DFT results

With HSE06 on r2SCAN geometries, we obtain for an O atom (neighbours Ga at 1.87 Å (which has 4 O), Zn at 1.97 Å (4 O), In at 2.07 Å (4 O); 3.95 Å from the defect) at an O vacancy holding two H (charge +1; as H2; the missing O was bonded to 1 In, 1 Ga and 1 Zn; nearest metals In at 2.1 Å, Zn at 2.4 Å, Zn at 2.9 Å, Ga at 3.0 Å and Ga at 3.2 Å) in melt-quenched amorphous InGaZnO$_4$ (quench rate 3 K/ps) (remark: not checked against measurements; a learned potential made the glass; it may ionize in a larger cell; this form is never the stable one in HSE06) an isotropic ¹⁷O hyperfine constant a$_{iso}$ of -62.6 MHz, a principal ¹⁷O hyperfine coupling constant of smallest magnitude of -50.5 MHz, a principal ¹⁷O HFCC (middle in magnitude) of -50.7 MHz and a principal ¹⁷O hyperfine coupling constant of largest magnitude of -86.7 MHz.